PBEsol predicts that CaMg5P4 (P-3m1) has a bulk modulus of 62 GPa.